r2SCAN+U run on triclinic NiPd2O3 (P1) finished: magnetic moment = 0.12 μB/atom
r²SCAN run on tetragonal Hf3Si (I-4) finished: magnetic moment = 0.00 μB/atom
r2SCAN+U+rVV10 run on monoclinic LaVF7 (P2_1) (remark: the magnetic order is undecided) finished: magnetic moment = 0.11 μB/atom
r²SCAN run on Co4NiIr5 (P2/m) finished: magnetic moment = 0.99 μB/atom